Computed values

[DFT-PBEsol] SnTiCu2O6 (R3, #146): volume per atom = 11 Å3/atom
[PET-OMat-S (machine-learned potential)] B3AlP2As2 (Cm, #8): GH = 81.16 GPa, E_Hill = 196.8 GPa, Poisson's ratio (Voigt–Reuss–Hill average) = 0.213, empirical Vickers hardness estimate = 12.26 GPa, isotropic aggregate VP = 7.682 km s⁻¹, polycrystalline transverse sound velocity = 4.641 km s⁻¹
[DFT-PBEsol] BiSb (Fm-3m, #225): density ρ = 8.801 g/cc, mean nearest-neighbor separation = 3.148 angstrom, cell length a = 6.296 angstrom, minimum nearest-neighbour distance for Bi = 3.148 angstrom; vs experiment: BiSb (R-3m): density 8.392 g/cm³ (284.15 K, specific gravity of Bi-Sb alloy)
[DFT-PBEsol] MoHfNa2O6 (R3, #146), uniaxial strain ε = +1% along [1-100]: average transverse strain = -0.260 %